At the hybrid DFT (HSE06) level, the potassium thallium molybdenum oxide KTlMo$_2$O$_8$ (#164) shows a calculated band gap E$_g$ of 4.7 eV.
According to r²SCAN+rVV10, BiAuSeS (#160) has an in-plane (ab) hole effective mass of 1.1 m0 and an effective hole mass along the crystallographic c axis of 0.44 m0.
According to DFT (r2SCAN), intermetallic Nb$_3$Bi (#223) has a Bader volume averaged over Nb sites of 17.5 Å³ and a Bader volume averaged over Bi sites of 24.1 Å³.
According to r²SCAN+rVV10, Ba$_2$ZnPN (#11) has a number of electrons in occupied 5p states per Ba atom of 6.0, an occupied Ba 5p band center relative to the valence band maximum of -12.77 eV, a number of electrons in occupied 3d states per Zn atom of 9.9, an occupied Zn 3d band center relative to the valence band maximum of -6.81 eV, a number of electrons in occupied 3p states per P atom of 4.7 and an occupied P 3p band center relative to the valence band maximum of -1.74 eV.
At the r²SCAN+rVV10 level, K$_6$SbO$_5$Br (#216) shows a m$_e$* of 0.50 m0.
At the DFT (r2SCAN) level, intermetallic SrIr$_3$ (#166) shows a Bader volume averaged over Sr sites of 16.2 Å³ and a Bader volume averaged over Ir sites of 19.4 Å³.
At the r²SCAN+rVV10 level, C$_{12}$H$_{14}$N$_2$O$_3$ (#2) shows a number of electrons in occupied 2p states per N atom of 2.6 and an occupied N 2p band center relative to the valence band maximum of -6.24 eV.
At the DFT (r2SCAN) level, Nb2PdSi2 (C2/m) shows a shortest Si–Si distance of 2.33 angstrom, a closest Pd–Si contact distance of 2.35 angstrom and a closest Nb–Si contact distance of 2.62 angstrom.
According to r²SCAN+U shifted to the HSE06 gap, the cesium rubidium manganese fluoride CsRbMnF$_6$ (#216) has a direct absorption onset at α = 10 μm⁻¹ of 6.58 eV, an α$_{dir}$(589 nm) of 0.00 per μm and a theoretical maximum power conversion efficiency of a 0.5 μm thick solar cell from direct absorption of 0.0 %.
At the r²SCAN+rVV10 level, the potassium radium arsenide KRaAs (#62) shows a Bader volume averaged over K sites of 25.4 Å³, a Bader volume averaged over Ra sites of 40.6 Å³ and a Bader volume averaged over As sites of 58.7 Å³.
According to r²SCAN+U, the strontium manganese fluoride SrMnF$_4$ (#88) (remark: elastically unstable) has a ρ$_{calc}$ of 4.12 g/cc.
At the DFT (r2SCAN) level, Sc$_6$GaP$_2$Se$_3$ (#12) shows an ε′(633 nm) of 2.6 and an ε$_2$ at 633 nm of 9.3.
At the r²SCAN+rVV10 level, ZrSiTe$_4$ (#36) shows a closest Si–Te contact distance of 2.61 angstrom, a shortest Te–Te distance of 2.74 angstrom and a closest Zr–Si contact distance of 2.80 angstrom.
At the DFT (r2SCAN) level, Fr$_2$SeF$_6$ (#164) shows a volume per atom of 20 Å³ per atom.
At the DFT (r2SCAN) level, intermetallic Ag$_{12}$GaAl$_6$ (#148) shows a magnitude of e²qQ/h at the Al site of 0.904 MHz and a highest ν$_{NQR}$(Al) of 0.242 MHz.
According to r²SCAN+U, the thallium lead plutonium oxide Tl$_4$PbPu$_3$O$_{12}$ (#229) has a number of electrons in occupied 6p states per Pb atom of 0.9, an occupied Pb 6p band center relative to the valence band maximum of -4.24 eV, a number of electrons in occupied 6d states per Pu atom of 1.7, an occupied Pu 6d band center relative to the valence band maximum of -3.99 eV, a number of electrons in occupied 5f states per Pu atom of 4.7 and an occupied Pu 5f band center relative to the valence band maximum of -2.03 eV.
According to DFT (r2SCAN), intermetallic Ca$_2$CrAl$_3$ (#194) has a ħω_p of 4.14 eV, a v$_F$,rms of 6.05 ×10⁵ m/s, an interconnect figure of merit ρλ of 18.2 ×10⁻¹⁶ Ω m², a minimum unscreened plasma frequency of 0.93 eV, a maximum plasma frequency of 5.02 eV and a resistivity–mean free path product along the best axis of 12.5 ×10⁻¹⁶ Ω m².
According to r²SCAN+rVV10, InPS$_4$ (#2) has a hole effective mass along a direction 23° from [1$\bar{1}$1] of 1.2 m0, a hole effective mass along a direction 15° from [111] of 2.1 m0 and a hole effective mass along a direction 11° from [10$\bar{1}$] of 4.8 m0.
At the r²SCAN+rVV10 level, C$_{11}$H$_9$BrN$_4$S (#7) shows a Bader volume averaged over C sites of 9.6 Å³, a Bader volume averaged over H sites of 6.1 Å³, a Bader volume averaged over N sites of 13.7 Å³, a Bader volume averaged over S sites of 25.6 Å³ and a Bader volume averaged over Br sites of 35.7 Å³.
At the DFT (r2SCAN) level, YPd4In2Ga (R-3m) shows a ħω_p of 5.56 eV, a v$_F$,rms of 7.34 ×10⁵ m/s, an interconnect figure of merit ρλ of 12.1 ×10⁻¹⁶ Ω m², a minimum unscreened plasma frequency of 4.92 eV, a maximum plasma frequency of 5.86 eV and a resistivity–mean free path product along the best axis of 11.1 ×10⁻¹⁶ Ω m².
According to r²SCAN with spin–orbit coupling, the barium magnesium hafnium oxide BaMg$_2$Hf$_2$O$_7$ (#139) has a magnitude of the valence-band spin splitting of 0.00 meV, a coefficient α of the SOC-induced valence-band spin splitting of 0.00 eV Å, a magnitude of the conduction-band spin splitting of 0.00 meV and a conduction-band spin-splitting constant α of 0.00 eV Å.
According to r²SCAN+U+rVV10, RbCoSeCl$_6$ (#1) has a DOS effective mass m$_d$* of the conduction band of 7.6 m0, an effective density of states in the conduction band at 300 K of 5.2e+20 cm⁻³, an energy offset of the next same-spin conduction band of 1.75 eV, a hole effective mass of 7.1 m0, a hole DOS effective mass of 9.1 m0 and a 300 K effective density of valence-band states N$_V$ of 6.9e+20 cm⁻³.
According to DFT (r2SCAN), intermetallic LaPtAg (#62) has a reflection dip wavelength λ$_{dip}$ of 500 nm and a reflectance at the dip of 38 %.
According to r²SCAN+rVV10, intermetallic Y$_2$MgBi (#123) has a closest Y–Bi contact distance of 3.30 angstrom and a closest Y–Mg contact distance of 3.33 angstrom.